[r2SCAN ΔSCF] orthorhombic Hf0.5Zr0.5O2 between TiN(111) electrodes with 5.6 more O per nm², N atom (bonded to 3 Ti at 2.07 to 2.24 Å and 2 Hf at 2.09 to 2.23 Å; 0.0 Å from the defect's centre; 1.5 Å outside the electrode's outer plane that the polarization points towards) at an O vacancy (1.5 Å outside the electrode's outer plane that the polarization points towards) in a stack (remark: atoms' shifts narrowly missed their lab check; one small model of the interface; the oxide has a head-to-head domain wall; includes a wider rearrangement of the stack; atoms move off their sites): N 1s binding energy shift with respect to the same atom without the defect = -0.37 eV
[r2SCAN+rVV10] a single Sn adatom on Ta(110) (remark: this method missed its lab check on metal adatoms): Ead, free-atom reference (negative for exothermic adsorption) = -4.401 eV
[optB86b-vdW on r2SCAN geometries] WC (space group P-6m2), Cd migration by the vacancy mechanism, on W's site, paired with a vacancy of W (remark: not checked against measurements; activation energies built on it missed their lab check): migration barrier within the (001) plane = 4.17 eV, upper-bound activation energy for migration in three dimensions = 4.32 eV, highest transition-state energy among the impurity hops, referenced to the ground-state impurity–vacancy complex = 2.06 eV
[r2SCAN with half a core hole] a-InGaZnO4 model prepared by cooling at 270 K/ps, O atom (neighbours Ga at 1.90 Å (which has 4 O), Zn at 1.97 Å (4 O), In at 2.24 Å (5 O), In at 2.28 Å (6 O)), no defects, quench #8, broadening = 1 eV, energy calibrated to expt. ZnO peak (remark: such values missed their lab check; a learned potential made the glass): O K-edge XANES onset energy at σ = 0.25 Mb = 532.43 eV, center of gravity of the O K-edge absorption from 528 to 548 eV = 538.47 eV, O K-edge XANES peak energy (peak 1 of 3) = 534.9 eV, O K-edge XAS peak position (peak 2 of 3) = 537.0 eV, energy of the 3rd of 3 peaks in the O K-edge XAS spectrum = 540.8 eV
[r2SCAN] Mo_Si at the (101) twin boundary of MnP-type NiSi, solute on the Si site 1.8 Å away from the interface plane, boundary area of 1.01 nm² per solute atom (remark: not checked against measurements): solute segregation energy, referenced to a substitutional site in bulk NiSi (negative values favour segregation) = -0.75 eV
[transition-state theory on rev-vdW-DF2//r2SCAN+rVV10] hydroxylated wurtzite ZnO(10-10) with 3.0 terminal OH, 3.0 bridging OH and 3.0 H2O per nm², reaction O-H* + Si2Cl6 → O-Si(SiCl3)Cl2* + HCl (first ligand exchange; SiCl3 = trichlorosilyl), in-plane supercell area 1.34 nm² (remark: r2SCAN+rVV10 missed its lab check on barriers; a barrierless path may exist; a lower path may exist): log10 of the number of barrier crossings per second per free site from the gas at 1 Torr, 100 °C = 0.9, log10 of the number of barrier crossings per second per free site from the gas at 1 Torr, 200 °C = 0.7, log10 of the number of barrier crossings per second per free site from the gas at 1 Torr, 300 °C = 0.6, log10 of the number of barrier crossings per second per free site from the gas at 1 Torr, 400 °C = 0.6
[r2SCAN] monoclinic hafnium dioxide (space group P2_1/c, #14), Al(Hf)-Lu(Hf) associate, charge -2, atom: O with 1 Al at 1.86 Å, 1 Hf at 2.07 Å and 1 Lu at 2.21 Å, 1.9 Å from the defect: O Bader charge q (ground state) = -1.45 e, Bader charge difference Δq of O (defective minus pristine crystal) = -0.15 e
[harmonic transition-state theory on RPBE//rev-vdW-DF2] the reaction Ru(CH2CHCHCH2)(PhEt)* → Ru(cyclo[C(CHCH3)CHCHCHCHCH])(CH2CHCHCH2)* + H* on Ru(0001) precovered with 7.5 CO per nm², 1.59 nm² cell, PhEt: ethylbenzene (remark: an adsorbate's ring lies on the surface, and has nearly left its metal; an adsorbed state may be short-lived; may be too fast, as any rise to the separated fragments isn't counted; the reactant is unbound in this method, so this means little): base-10 logarithm of the forward reaction rate constant in s⁻¹ at 200 °C = 6.2, base-10 logarithm of the forward reaction rate constant in s⁻¹ at 300 °C = 7.5, base-10 logarithm of the forward reaction rate constant in s⁻¹ at 400 °C = 8.4
[r2SCAN+rVV10] PH3(ads) on the clean (001) surface of tetragonal W2N isotypic with β-Mo2N, undissociated, 0.68 molecules/nm² (remark: the surface is metastable, as it has a lower form; at best metastable, as a reacted form is lower in r2SCAN+rVV10): q_ads (Bader, net) = -0.03 e, ΔΦ = -0.33 eV
[LDA] Ruddlesden-Popper Ba4Zr3O10, (001) film at +2% biaxial strain, space group Cmce (remark: not checked against measurements; its symmetry isn't settled): E(strained) − E(stress-free) = 192.0 meV per formula unit, average in-plane normal stress (positive in tension) = 5.7 GPa
[r2SCAN+rVV10] initially bare Au(111), after adsorbing 1.1 F per nm², reaction F(g) → F(surface), 0.87 nm² cell (remark: this method missed its lab check): average ΔE of reaction over the coverage range from zero to the present coverage = -2.90 eV
[r2SCAN] pristine Ge(100) in the p(2×2) asymmetric-dimer structure, one impact of a neutral 25 eV Ar atom, normal incidence, impact parameter 1.00 Å to Ge (1.6 Å below the top) and 1.57 Å to another Ge (3.0 Å below the top), slab at 0 K, at the instant of peak force on the projectile (remark: not checked against measurements; one trajectory, not a mean): PE vs. resting slab + distant projectile = 11.21 eV
[HSE06 on r2SCAN geometries] a-In-Ga-O (cation ratio In:Ga = 2:1), In atom (bonded to 6 O; 3.03 Å from the defect) at interstitial H (charge -1; as a hydroxyl; nearest metals In at 2.6 Å, In at 2.6 Å, Ga at 2.8 Å, Ga at 2.9 Å and In at 2.9 Å) (remark: such values missed their lab check, which had only other elements; a learned potential made the glass; it may ionize in a larger cell; metals trap two of the electrons, and in HSE06 such forms are almost never as stable as charge +1; includes a lasting rearrangement of the glass): ¹¹⁵In quadrupolar coupling constant C_Q = 279 MHz
[r2SCAN] a-Ga-Zn-O (cation ratio Ga:Zn = 1:5), Zn atom (bonded to 4 O; 2.40 Å from the defect) at interstitial H (charge +1; as a hydroxyl; nearest metals Zn at 2.4 Å, Ga at 2.5 Å, Zn at 2.6 Å, Ga at 2.6 Å and Zn at 2.8 Å) (remark: such values missed their lab check; a learned potential made the glass): ⁶⁷Zn NQCC (C_Q) = 19.7 MHz, ηQ = 0.60
[r2SCAN molecular dynamics] Si(111) surface terminated by one H per top-layer Si, after replacement of 5.2 per nm² of the H by Br, one impact of a neutral 25 eV Ar atom, normal incidence, aimed 0.1 Å from the highest Si atom, on a line passing 0.11 Å from an H 1.5 Å above the top and 0.10 Å from an Si at the top, slab at 0 K (remark: not checked against measurements; a longer run might end differently; one trajectory, not a mean): no. of slab bonds still broken at the end = 0.00
[r2SCAN] amorphous In-Ga oxide (In:Ga = 1:1), Ga atom (with a share of the trapped electrons; neighbours O at 1.84, 1.94, 2.06 and 2.21 Å; nearest metal In at 2.69 Å; 1.7 Å from the defect) at an O vacancy holding one H (charge -1; as H on metal; the missing O was bonded to 3 In and 1 Ga; nearest metals Ga at 1.7 Å, In at 2.0 Å, In at 2.4 Å, In at 2.7 Å and In at 2.9 Å) (remark: not checked against measurements; a learned potential made the glass; the structure isn't a minimum in HSE06; it may ionize in a larger cell; metals trap two of the electrons, and in HSE06 such forms are almost never as stable as charge +1; without the cell's charged background, about 0.2 eV higher per unit of positive charge; with the core hole its sign may differ): initial-state ΔBE(Ga 1s) vs. the Ga mean in the defect-free film = -0.26 eV, initial-state chemical shift of the Ga 1s XPS binding energy from the same atom's defect-free value = -0.06 eV
[rev-vdW-DF2 with HSE06 band edges] cubic Sc2O3 (space group Ia-3), interstitial Ru, with the pure elements as reservoirs (remark: a lower state may be missing; not checked against measurements): formation energy (EF = Eg/2) = 3.70 eV, q minimizing the formation energy E_f(q) at EF = Eg/2 above the VBM = 2 e
[transition-state theory with Eckart tunneling on ωB97M-V//ωB97X-D3(BJ)] protonolysis reaction NbCl5 + CH3C(O)OH → Nb(CH3C(O)O)Cl4 + HCl in the gas phase (remark: this method missed its lab check on rates; overstated, as the saddle lies below the reactants): log₁₀ of the rate coefficient in cm³ molecule⁻¹ s⁻¹ at 100 °C in the high-pressure limit = -13.0, log₁₀ of the rate coefficient in cm³ molecule⁻¹ s⁻¹ at 200 °C in the high-pressure limit = -13.2, log₁₀ of the rate coefficient in cm³ molecule⁻¹ s⁻¹ at 300 °C in the high-pressure limit = -13.3, log₁₀ of the rate coefficient in cm³ molecule⁻¹ s⁻¹ at 400 °C in the high-pressure limit = -13.3
[PBE0-D3(BJ) on r2SCAN+rVV10 geometries] hydrogenated amorphous silicon carbonitride (SiCN:H) with 21% H (modelled as Si46N32C26H28), reaction Si-N + H2 → Si-H + H-N of one molecule with one Si-N bond, at one 1.84 Å bond picked for a low product, with the attacked Si bonded to 1 N and 3 C, and the leaving N to 3 Si at angles of 84° and 132° to the bond (remark: the glass is a bond-switching model; this glass's gap and easiest reactions may be those of defects): calculated Eg (Γ point, unreacted cell without the molecule) = 4.65 eV, calculated HOMO–LUMO gap of the reactant-complex cell at Γ = 4.63 eV, calculated Eg(Γ) at the transition state = 4.67 eV, calculated supercell band gap at Γ in the product state = 4.74 eV
[harmonic transition-state theory on r2SCAN+rVV10//rev-vdW-DF2] reaction Rh(EtCp)(cod)* → Rh(cyclo[CH2CH2CHCHCH2CHCHCH])(EtCp)* + H* on Rh(111) precovered with 5.7 CO per nm², 1.57 nm² cell, cod: 1,5-cyclooctadiene (remark: the same calculation in rev-vdW-DF2 missed its lab check on clean surfaces' barriers; the barrier may be too high, as the path starts above the reactants' lowest state; the slab's lower magnetic state isn't used; may be too fast, as any rise to the separated fragments isn't counted): base-10 logarithm of the forward reaction rate constant in s⁻¹ at 200 °C = 4.2, base-10 logarithm of the forward reaction rate constant in s⁻¹ at 300 °C = 5.8, base-10 logarithm of the forward reaction rate constant in s⁻¹ at 400 °C = 7.0
[r2SCAN] a-Ga-Zn-O (cation ratio Ga:Zn = 2:1), Ga atom (with a share of the trapped electrons; neighbours O at 1.86, 1.95 and 2.01 Å; nearest metal Zn at 2.42 Å; 1.7 Å from the defect) at an O vacancy with one H 2.3 Å away (charge -1; as H on metal; the missing O was bonded to 2 Ga and 1 Zn; the metals nearest to the vacant site are Zn at 1.2 Å, Ga at 1.7 Å, Ga at 2.5 Å, Ga at 3.0 Å and Ga at 3.1 Å) (remark: a learned potential made the glass; metals trap two of the electrons): Δns in the atomic sphere relative to the same atom without the defect = 0.14
[HSE06 ΔSCF on r2SCAN+rVV10 geometries] anatase TiO2(001) hydroxylated to 4.7 terminal OH groups/nm², surface O atom (bonded to Ti; accepting an H bond from N, accepting 2 H bonds from O; 0.2 Å below the adsorbate-free surface's top heavy atom) beside reacted HNMe2 (turned into C2H8N (with H from the slab, with no bond to the surface)), adsorbate coverage of 0.78 per nm² (remark: the real surface's full reconstruction is left out; other products may be lower): BE(O 1s) relative to E_vac of the surface prior to adsorption (single-line experimental calibration) = 535.30 eV, O 1s binding energy shift relative to the substrate peak = -0.46 eV
[r2SCAN+rVV10] AlN (10-10) facet with one Al–NH2 bond per top Al and one N–H bond per top N, reaction N-AlMeCl* + H → N-AlMe* + HCl (ligand's removal by a hydrogen atom; following N-H* + AlMe2Cl → N-AlMeCl* + CH4; the grafted Al is bonded to one N and one NH2 of the surface), A_cell = 0.93 nm² (remark: not checked against measurements; a lower path may exist; no saddle was found): activation energy from the adsorbed state = 1.26 eV
[r2SCAN] Pb2ZrTiO6 (space group R3m), vanadium (V, which isn't a vacancy) on Ti's site: V local moment for q = -2 (PAW sphere) = 2.26 μB